Calculated properties

Q: What does GAM give for the (110) face of MgTiAuAg (F4̄3m) (film thickness 11.4 Å) (remark: doubtful: it includes the strain energy of another functional's geometry)?
A: The surface energy is 1.34 J/m2.

Task: estimate the r2SCAN+SOC result for the (001) face of MgScPt (Pnma) (film thickness 8.3 Å).
Answer: surface energy 1.33 J/m2

Q: What does SOGGA give for the (100) surface of PtPb2 (I4/mcm) (7.0 Å film) (remark: doubtful: it includes the strain energy of another functional's geometry)?
A: The surface energy is 0.52 J/m2.

Q: What does mBEEF give for the (110) face of MgZr₂Pt (P4mm) (film thickness 11.7 Å) (remark: doubtful: it includes the strain energy of another functional's geometry)?
A: The surface energy is 1.48 J/m2.

Task: estimate the PBEsol result for the (112̄0) face of YZr₃C₂S₂ (P3m1) (film thickness 5.2 Å).
Answer: surface energy 2.21 J/m2

Q: What does r2SCAN give for the (100) surface of HfPd5Cu2 (I4/mmm) (4.0 Å film)?
A: The surface energy is 1.80 J/m2.

Q: What does PBEsol give for the (100) face of Au₃GeSb (P1̄) (film thickness 8.5 Å)?
A: The surface energy is 0.56 J/m2.

In the lab, Pt (Fm-3m) shows a mean surface energy of 2.28 J/m² (solid at melting point).
Q: What does r2SCAN give for the (311) face of face-centered cubic platinum (film thickness 3.5 Å)?
A: The surface energy is 1.98 J/m2.